DFT results

DFT-HSE06 gives Bi<sub>4</sub>TeSe<sub>2</sub> (C2/m) (remark: doubtful: it includes the strain energy of another functional's geometry) an energy relative to the composition-weighted average of Bi<sub>4</sub>Te<sub>3</sub> and Bi<sub>4</sub>Se<sub>3</sub> in their R-3m forms of 22.30 meV atom⁻¹.